Computed values

We ran transition-state theory on ωB97M-V//r²SCAN+rVV10 on (dimethylamino)trimethylsilane adsorbed on NH₂-terminated α-cristobalite SiO₂(101) (4.9 NH₂/nm²) (1.63 nm² cell, gas at 10 Pa) (remark: not checked against measurements; the slab has a lower form; the surface is metastable, as it has a lower form) and found that its log10 of the equilibrium fractional coverage by the intact molecule, ignoring reactions (250 °C) is -7.3.
When bis(ethylcyclopentadienyl)ruthenium adsorbed on a full inhibitor layer of 3-hexyne (bound by hexyne + H* → C6H11*; 2.5 per nm²) on amorphous HfO2 with 6.7 OH per nm² (1.19 nm² cell, gas at 10 Pa) is calculated with transition-state theory on r²SCAN+rVV10 (remark: not checked against measurements; one patch of a glass that a learned potential made; with estimated vibrations), the log10 of the equilibrium fractional coverage by the intact molecule, ignoring reactions (250 °C) is -7.7.
We ran transition-state theory on rev-vdW-DF2//r²SCAN+rVV10 on NH3 adsorbed on bare Ru(0001) (1.01 nm² cell, gas at 10 Pa) (remark: this method missed its lab check on desorption) and found that its log10 of the equilibrium fractional coverage by the intact molecule, ignoring reactions (250 °C) is -0.7.
When MoCl5 adsorbed on a full inhibitor layer of 1,2,4-triazole (bound by triazole → C2H3N3*; 2.6 per nm²), less one molecule per cell, on clean molybdenum (110) surface (1.54 nm² cell, gas at 10 Pa) is calculated with transition-state theory on optB88-vdW//r²SCAN+rVV10 (remark: not checked against measurements; with estimated vibrations), the log10 of the equilibrium fractional coverage by the intact molecule, ignoring reactions (400 °C) is 0.0.
When (2,4-dimethylpentadienyl)(ethylcyclopentadienyl)ruthenium adsorbed on a full inhibitor layer of pyridine (bound by pyridine → C5H4N* + ½ H2; 4.5 per nm²), less one molecule per cell, on clean TiN(100) (1.78 nm² cell, gas at 10 Pa) is calculated with transition-state theory on r²SCAN+rVV10 (remark: not checked against measurements; its electronic state is in doubt; with estimated vibrations), the log10 of the equilibrium fractional coverage by the intact molecule, ignoring reactions (250 °C) is -9.3.
When tricarbonyl(2,3-dimethylbutadiene)ruthenium adsorbed on a full inhibitor layer of acetic acid (bound by AcOH + NH2* → C2H3O2* + NH3; 4.3 per nm²), less one molecule per cell, on amorphous Si₃N₄ with 4.3 NH₂ and 4.3 NH per 100 Å² of surface (1.16 nm² cell, gas at 10 Pa) is calculated with transition-state theory on rev-vdW-DF2//r²SCAN+rVV10 (remark: not checked against measurements; one patch of a glass that a learned potential made; the slab has a lower form; with estimated vibrations), the log10 of the equilibrium fractional coverage by the intact molecule, ignoring reactions (250 °C) is -8.8.
When bis(ethylcyclopentadienyl)ruthenium adsorbed on a full inhibitor layer of ethanol (bound by EtOH → C2H5O* + ½ H2; 4.7 per nm²), less one molecule per cell, on clean copper (111) surface (1.48 nm² cell, gas at 10 Pa) is calculated with transition-state theory on rev-vdW-DF2//r²SCAN+rVV10 (remark: not checked against measurements; with estimated vibrations), the log10 of the equilibrium fractional coverage by the intact molecule, ignoring reactions (250 °C) is -9.1.
We ran transition-state theory on r²SCAN+rVV10 on trimethylgallium adsorbed on a full inhibitor layer of aniline (bound by aniline + OH* → C6H6N* + H2O; 4.5 per nm²) on amorphous Al₂O₃ with 7.2×10¹⁴ OH/cm² (1.11 nm² cell, gas at 10 Pa) (remark: not checked against measurements; one patch of a glass that a learned potential made; the slab has a lower form; with estimated vibrations) and found that its log10 of the equilibrium fractional coverage by the intact molecule, ignoring reactions (250 °C) is -8.8.
We ran transition-state theory on rev-vdW-DF2//r²SCAN+rVV10 on HfCl4 adsorbed on W(110), with half a layer of O in threefold hollows (2×1) (1.13 nm² cell, gas at 10 Pa) (remark: not checked against measurements) and found that its log10 of the equilibrium fractional coverage by the intact molecule, ignoring reactions (250 °C) is 0.0.
We ran transition-state theory on HSE06-D3(BJ)//r²SCAN+rVV10 on HfCl4 adsorbed on a full inhibitor layer of (dimethylamino)trimethylsilane (bound by SiMe3(NMe2) + H* → SiC3H9* + C2H7N; 3.9 per nm²) on amorphous Ta2O5 with 4.7 OH per nm² (1.27 nm² cell, gas at 10 Pa) (remark: not checked against measurements; one patch of a glass that a learned potential made; the slab has a lower form; with estimated vibrations) and found that its log10 of the equilibrium fractional coverage by the intact molecule, ignoring reactions (250 °C) is -7.9.
We ran transition-state theory on rev-vdW-DF2//r²SCAN+rVV10 on MoCl5 adsorbed on a full inhibitor layer of acetylacetone (enol) (bound by Hacac → C5H7O2* + ½ H2; 2.4 per nm²) on clean platinum (111) surface (1.67 nm² cell, gas at 10 Pa) (remark: not checked against measurements; with estimated vibrations) and found that its log10 of the equilibrium fractional coverage by the intact molecule, ignoring reactions (400 °C) is -9.6.
We ran transition-state theory on r²SCAN+rVV10 on HfCl4 adsorbed on a full inhibitor layer of butanethiol (bound by BuSH → C4H9S* + H*; 4.4 per nm²), less one molecule per cell, on bare Pnma-NiSi(010) (b < a, c) (1.13 nm² cell, gas at 10 Pa) (remark: not checked against measurements; the reference layer relaxed to a lower form; the slab has a lower form; with estimated vibrations) and found that its log10 of the equilibrium fractional coverage by the intact molecule, ignoring reactions (250 °C) is -1.1.